* Ca$_{2}$PdH$_{4}$ (space group I4/mmm): SOGGA11 elastic Debye temperature 407.8 K
* In$_{5}$AlP$_{3}$Sb$_{3}$ (space group Amm2): GGA-PBEsol elastic Debye temperature 217.4 K
* AuNiS$_{2}$ (space group P2/c): PET-OMat-S (machine-learned potential) elastic Debye temperature 252.0 K
* MoCoSi (space group F$\bar{4}$3m): PET-OMat-S (machine-learned potential) elastic Debye temperature 420.7 K
* Ga$_{5}$NP$_{4}$ (space group Imm2): PET-OMat-S (machine-learned potential) elastic Debye temperature 443.2 K
* Ge$_{2}$SiC (space group R3m): GGA-PBEsol elastic Debye temperature 416.2 K
* Ca$_{3}$CoC$_{4}$ (space group C2/m): r²SCAN elastic Debye temperature 440.4 K
* SrCaTiO4 (space group Cmcm): r²SCAN elastic Debye temperature 605.5 K